[HSE06] Sn₃AlZn₄Sr₂ [P-4m2, no. 115], substitutional Y impurity at the Sr site, 1/8 substitution: substitution energy = 0.30 eV
[r²SCAN] scheelite-type CrSrO₄, substitutional vanadium impurity at the Cr site, 1/4 substitution: substitution energy = -0.12 eV
[r²SCAN] AgCa₂Si₃ [Fmmm, no. 69], substitutional Pd impurity at the Ag site, 1/4 substitution: substitution energy = -1.36 eV
[SOGGA] tetragonal Cu₃AsS₄, substitutional Ga impurity at the As site, 1/5 substitution (remark: doubtful: it includes the strain energy of another functional's geometry): substitution energy = -1.64 eV
[HSE06] Zn₆Pd₅ [C2/m, no. 12], substitutional Ag impurity at the Pd site (site 3 of 3), 1/15 substitution: substitution energy = 1.43 eV
[PBEsol] ScZr4N4 [I4/m], C substituting for N, 1 in 16: substitution energy = 1.86 eV
[r2SCAN+rVV10] TiS₃ [P2₁/m, no. 11], substitutional Li impurity at the Ti site, 1/8 substitution: substitution energy = 4.40 eV
[HSE06] Fe₂ScCP [Cmcm, no. 63], substitutional Ti impurity at the Sc site, 1/6 substitution (remark: doubtful: it includes the strain energy of another functional's geometry): substitution energy = 0.82 eV
[r2SCAN+rVV10] In₄Au₃Sb₂ [P3m1, no. 156], substitutional Zn impurity at the Au site (next to 7 In and 1 Sb), 1/12 substitution (remark: doubtful): substitution energy = 0.81 eV
[r2SCAN+rVV10] CuLi₂AsS₄ [I-42m, no. 121], substitutional Cd impurity at the Li site, 1/8 substitution: substitution energy = 1.85 eV
[PET-OMat-S (machine-learned potential)] IrTiSi [P31m, no. 157], substitutional W impurity at the Ti site, 1/9 substitution: substitution energy = 1.56 eV
[r2SCAN+D3(BJ)] Si₈C₇Ge [F-43m, no. 216], substitutional B impurity at the C site (site 2 of 2), 1/28 substitution: substitution energy = 1.01 eV
[r2SCAN+D3(BJ)] Be₂Si₂P₃As [C2, no. 5], substitutional Sb impurity at the As site, 1/6 substitution: substitution energy = 1.14 eV
[HSE06+D3(BJ)] PtTe [R-3m, no. 166], substitutional Ge impurity at the Te site, 1/14 substitution (remark: doubtful: it includes the strain energy of another functional's geometry): substitution energy = 0.74 eV
[r2SCAN+SOC] Rh₃V [Pm-3m, no. 221], substitutional Ag impurity at the Rh site, 1/24 substitution: substitution energy = 1.60 eV
[r2SCAN+D3(BJ)-ATM] MgGeP2 [I-42d], Au substituting for Mg, 1 in 10: substitution energy = 1.90 eV